Calculated properties

We ran r²SCAN+rVV10 on a C atom (bonded to H, 2 C and Hf; one of 10 alike) of intact adsorbed HfCp2Cl2 on bare Co(0001) (coverage 1.19 per nm²) and found that its internuclear distance of the carbon-hydrogen bond is 1.08 Å, its shortest C-C bond distance is 1.41 Å, its largest bond length d(C–C) is 1.42 Å, its internuclear distance of the carbon-hafnium bond is 2.54 Å and its height above the topmost non-hydrogen atom of the adsorbate-free surface is 4.0 Å.

When the reaction O-H* + Zr(NMe2)4 → O-Zr(NMe2)3* + HNMe2 (first ligand exchange) on (010)-oriented β-Ga2O3 with a hydroxylated surface, 5.8 terminal and 5.8 bridge-bonded OH per nm² (surface supercell of 1.37 nm²) is calculated with r²SCAN+rVV10 (remark: a surface atom is also pulled from its site; other bonds change too), the ZPE correction to the reaction energy, separated reactants → separated products is 0.02 eV.

We ran r²SCAN+rVV10 on rescaled r²SCAN geometries on the F_i defect in tetragonal moly disilicide (#139) (F at its most stable position, relative to F2 gas) (remark: not checked against measurements) and found that its solution energy without ZPE correction is 2.32 eV and its solution energy with zero-point vibrational energy (ZPVE) evaluated at the r2SCAN level is 2.36 eV.

We ran r2SCAN on polar orthorhombic (Pca21) ZrO2 with Mg on 3.12% of the cation sites, compensating vacancies on 1.56% of the O sites and uncompensated vacancies on 1.56% of the O sites (stress-free, one quasi-random Zr31MgO62 cell) (remark: not checked against measurements) and found that its polycrystalline bulk modulus in the Hill approximation is 196 GPa and its G_H is 97 GPa.

We ran r²SCAN+rVV10 on the band of the rock of CH3 bonded to Al (the lower in wavenumber of 2 such; one mode per cell) at the reacting site after the step AlMe2(OiPr) → AlMe(OiPr)* + Me* on clean Ru(0001) (simulation cell of 1.0 nm²) (remark: not checked against measurements; the product may have lower forms) and found that its integrated IR absorption intensity per cell, polarised along the surface normal is 0.2 km/mol.

We ran r²SCAN with half a core hole on an O atom (neighbours Zn at 1.93 Å (which has 4 O), Zn at 2.09 Å (4 O), In at 2.18 Å (4 O), In at 2.23 Å (6 O); 3.15 Å from the defect) at an O vacancy (charge 0; the missing O was bonded to 2 In and 1 Ga; nearest metals In at 1.7 Å, In at 1.8 Å, Ga at 2.4 Å, Ga at 3.5 Å and In at 3.7 Å) in amorphous InGaZnO4 cooled from the melt at 270 K/ps (broadened by 1 eV, energy scale aligned to the experimental peak of ZnO) (remark: such values missed their lab check; a learned potential made the glass; includes a lasting rearrangement of the glass) and found that its X-ray absorption peak energy E_p (O K edge, 5th of 5 peaks) is 545.0 eV.

We ran r²SCAN+rVV10 on the band of the rock of CH3 bonded to Si (mixed with the antisymmetric Si-C stretch of CH3 bonded to Si; the 3rd highest in wavenumber of 3 such; 3 modes per cell) at the reacting site after the step O-H* + SiMe3(NMe2) → O-SiMe3* + HNMe2 on Si(100)-2×1 saturated with one OH and one H per dimer (OH groups aligned on one side of the row) (simulation cell of 1.2 nm²) (remark: not checked against measurements; the product may have lower forms) and found that its integrated IR absorption intensity per cell, polarised along the surface normal is 0.2 km/mol.

When a substrate-free HfO2 film 6 cation layers thick, cut parallel to the (001) plane of the monoclinic P21/c crystal (2×1, no adsorbates, 1 Be_Hf + 1 V_O / 53 Å², dopants mid-film) is calculated with LDA on r²SCAN+rVV10 geometries (remark: not checked against measurements; the doped film is only metastable), the Be solution energy with wurtzite BeO as the Be source and monoclinic HfO2 as the sink is 3.104 eV per Be and the absolute value of the change in the vacuum potential jump on dopant incorporation is 0.88 eV.

We ran optB86b-vdW on r²SCAN geometries on the Sn_N defect in tetragonal Ti2CN (#141) (atomically ordered alloy) (remark: not checked against measurements) and found that its dissolution energy of Sn with bulk Sn and N2 as reference states is 9.99 eV.

When the band of the antisymmetric Al-O stretch of OH bonded to Al (mixed with the bend of OH bonded to Si; one mode per cell) at the reacting site before the step Al-O-H* + Hf(NMe2)4 → Al-O-Hf(NMe2)3* + HNMe2 (earlier: AlMe3 monomer binds at O-H and loses Me as CH4, then H2O replaces the grafted group's Me with OH, releasing CH4 (twice)) on α-cristobalite SiO2(101) with 4.9 single silanols per nm² (1.6 nm² cell) is calculated with r²SCAN+rVV10 (remark: such values missed their lab check in r2SCAN+rVV10), the harmonic wavenumber is 865 cm⁻¹.

We ran PBEsol on HSE06 geometries on a Mn_Ga-N_i pair in gallium mononitride (charge 0, spin 5/2, about C1 symmetry, nucleus: Ga with 4 N at 1.85 to 1.92 Å, 3.62 Å from the atom with the most spin) (remark: a state with opposed spins is lower; not HSE06's ground state) and found that its nuclear quadrupole coupling constant (NQCC) of gallium-69 is 22.3 MHz and its spin-up minus spin-down electron count in the atom's Voronoi cell is -0.004 electrons.

When the hydrolysis of the Si–C bond of Si(OH)3-CH3 (a low-k organosilicate cluster model) in aqueous solution (dissociative (D) path, 6 added explicit waters, pure H2O) is calculated with ωB97M-V/SMD//B3LYP-D4 (remark: this method missed its lab check; no saddle was found, so a constrained structure stands in for it), the ΔG(separated reactants → transition state 2) for forming the Si–O bond at 25 °C is 132.0 kJ/mol.

We ran binary-encounter-Bethe (BEB) theory on G0W0 levels//ωB97X-D3(BJ) on gaseous V(NtBu)Cl3 (name: (tert-butylimido)trichlorovanadium) (remark: not checked against measurements) and found that its Maxwellian electron-impact ionization rate coefficient at T_e = 2 eV is 4.6e-16 m³/s, its Maxwellian electron-impact ionization rate coefficient at T_e = 3 eV is 4.5e-15 m³/s, its Maxwellian electron-impact ionization rate coefficient at T_e = 5 eV is 3.3e-14 m³/s and its Maxwellian electron-impact ionization rate coefficient at T_e = 10 eV is 1.8e-13 m³/s.

When a Ga_Al-Hf_Al pair in aluminium nitride (most favourable atomic arrangement for each defect charge) is calculated with r2SCAN (remark: its two charges lie on unlike sites or axes; not checked against measurements), the charge-state transition level (0/-) referenced to the VBM is 4.46 eV, the shift per unit pressure of the (0/-1) defect level measured from the valence band edge, E_T − E_V is 29 meV/GPa and the linear pressure coefficient of E_CBM − ε(0/-1) is 13 meV/GPa.

We ran HSE06 on r²SCAN+rVV10 geometries on layered hexagonal ZnS alloyed with Ca (25% of the cation sublattice), flat layers imposed (fully relaxed, single Zn36Ca12S48 SQS) (remark: not checked against measurements) and found that its energy relative to the wurtzite phase is 193.9 meV per formula unit.

When an O atom (of a hydroxyl; neighbours Ga at 1.84 Å (which has 4 O), Zn at 2.05 Å (4 O); H at 0.981 Å; 0.98 Å from the defect) at interstitial H (charge +1; as a hydroxyl; nearest metals Ga at 2.4 Å, Zn at 2.5 Å, Ga at 3.1 Å, Ga at 3.2 Å and Ga at 3.3 Å) in a-InGaZnO (In:Ga:Zn = 1:4:1) is calculated with r²SCAN with half a core hole (remark: such values missed their lab check; a learned potential made the glass; includes a lasting rearrangement of the glass), the shift in the O K-edge absorption threshold with respect to the same atom without the defect is 2.39 eV and the O K-edge XAS centroid shift vs. the same atom in the defect-free structure is 1.57 eV.

When an I atom (bonded to Hf, and to Hf of the surface) of intact adsorbed HfI4 on F-terminated m-HfO2(-111) (18.3 F nm⁻²) (0.76 nm⁻² coverage) is calculated with PBEsol ΔSCF on r²SCAN+rVV10 geometries (remark: not checked against measurements; the surface is metastable, as it has a lower form; at best metastable, as a reacted form is lower; a bond of the surface opens), the I 3d5/2 binding energy shift relative to I bonded to Hf in gas-phase HfI4 is -0.88 eV.

When an ordered monolayer of the amine C10H6F17N (R-NH2 → RNH2*, R = 1H,1H,2H,2H-perfluorodecyl) on bare WC(0001), ending in W is calculated with BEEF-vdW on rev-vdW-DF2 geometries (remark: not checked against measurements; a small difference, which magnifies errors), the energy change per molecule added on taking the packing density from 2.28 to 2.73 per nm² (negative if energy is released) is -1.4 eV and the energy change per molecule added on taking the packing density from 2.73 to 3.42 per nm² (negative if energy is released) is -2.7 eV.

When a C_P-Si_In pair in indium monophosphide (charge 0, C3v symmetry, local vibrational mode: the 2nd highest of 6 found about its light atoms, 2-fold degenerate) is calculated with r2SCAN (remark: further local modes may be missing), the Δω_harm (¹²C→¹³C at defect C) is -16.5 cm⁻¹ and the Δω_harm (²⁸Si→³⁰Si at defect Si) is -0.9 cm⁻¹.

When (Y, Al) co-substituted perovskite CaTiO3 (1 Y on Ca sites and 1 Al on Ti sites per 8 formula units) (one SQS realization, zero-stress geometry, s.g. P1, a ≤ b ≤ c in pseudocubic notation) is calculated with PBEsol (remark: not checked against measurements; the perovskite cell's tilts and polarity may come from its cation order), the mean angle subtended at a shared anion by adjacent octahedral cations is 153.3 ° and the maximum lattice angle deviation from 90° is 1.2 °.

We ran HSE06 on an Al_Si-O_C pair in 4H-carborundum (4H polytype, charge 0, spin 1/2, on the hexagonal site of C and the quasi-cubic site of Si, about C1 symmetry, nucleus: Si with 4 C at 1.87 to 1.89 Å, 2.9 Å from the atom with the most spin, the 2nd highest in isotropic coupling's size of 3 such) (remark: the isotropic part lacks core polarization) and found that its ²⁹Si A-tensor principal component of least magnitude is -27.8 MHz, its ²⁹Si hyperfine parameter A_2 (principal values ordered by magnitude) is -28.7 MHz and its largest-magnitude principal value of the ²⁹Si hyperfine tensor is -33.9 MHz.

We ran ωB97M-V/SMD//B3LYP-D4 on the aqueous cleavage of the Zn-O bond of Zn(OH)(H2O)2-OIn(OH)2(H2O) (a cluster model of an oxide of In, Ga, Zn or Sn, such as IGZO or ITO) by HF with H3O⁺ (3 more waters included explicitly, 1 mol dm⁻³ etchant with its components already associated, metal first takes up the new ligand) (remark: this method missed its lab check; the metal has fewer neighbors than in many solids, so may react far more easily than its film; the metal may hold too few waters; ωB97M-V's barriers on metals are below measured ones; forms with a further bridge, which can be much lower, were left out) and found that its gas-phase electronic component of the free-energy barrier at 25 °C is 16.1 kJ/mol, its continuum solvation contribution to ΔG‡ at 25 °C is 14.8 kJ/mol, its zero-point correction to the Gibbs free energy barrier at 25 °C is 0.2 kJ/mol, its thermal enthalpy term ΔH‡_therm of the Gibbs energy of activation at 25 °C is -4.0 kJ/mol and its contribution of the entropy of activation to ΔG‡ at 25 °C (−TΔS‡) is 7.9 kJ/mol.

When *MoOCl3 → *MoOCl2 + *Cl on Mo(110) predosed with hydrogen to 10.7 atoms nm⁻² (A = 1.12 nm²) is calculated with rev-vdW-DF2 (remark: the barrier may be too low, as DFT didn't follow the whole path), the d(Mo–Cl) at the transition state for the bond being cleaved is 2.76 Å, the absolute value of the transition-state imaginary frequency, frozen slab is 34 cm⁻¹, the q_Bader(ads) at the TS is -1.64 e and the ΔE_ZPE‡ for the forward reaction is -0.01 eV.

When an O atom (bonded to 1 In and 3 Zn; 3.13 Å from the defect) at an O vacancy (charge 0; the missing O was bonded to 1 In and 2 Zn; nearest metals Zn at 1.6 Å, Zn at 1.6 Å, In at 1.9 Å, Zn at 3.3 Å and Zn at 3.4 Å) in In-Zn-O in the amorphous phase (In:Zn at. ratio 1:2) is calculated with HSE06 on r²SCAN geometries (remark: such values missed their lab check; a learned potential made the glass; the sign means little, as η is near 1), the ¹⁷O quadrupolar coupling constant C_Q is -3.07 MHz.